Calculations on Ga4BAs5 [I-4m2, #119] with DD-r²SCANH yield a calculated smallest direct gap of 1.176 eV.
Calculations on MgB2GeN4 [I-42m] (at 16 GPa) with M06-2X yield a calculated smallest direct gap of 7.440 eV.